DFT results

LiNd4AgO8 in Cmmm was studied in r2SCAN, where its number of 4d electrons per silver atom in filled states equals 9.0, its centre of gravity of the occupied Ag 4d states with respect to the top of the valence band equals -4.71 eV, its number of 5d electrons per neodymium atom in filled states equals 1.3, its centre of gravity of the occupied Nd 5d states with respect to the top of the valence band equals -2.05 eV, its number of 2p electrons per oxygen atom in filled states equals 4.9 and its centre of gravity of the occupied O 2p states with respect to the top of the valence band equals -1.53 eV.
TlInH in No. 1 was studied in r²SCAN+rVV10, where its dNN(H–H) equals 0.75 Å, its dNN(In–In) equals 3.15 Å and its shortest Tl–In distance equals 3.30 Å.
Within r²SCAN+U+rVV10, K3Ti2Br9 in P21 is found to have an effective electron mass at 19° to the a* axis of 9.9 m_0 and an electron effective mass at 19° from the c axis of 22 m_0.
Within r2SCAN, FeNi3 in No. 123 is found to have a Vzz at the Fe nucleus of 2.81 ×10²¹ V/m² and an asymmetry parameter η of the Fe EFG tensor of 0.00.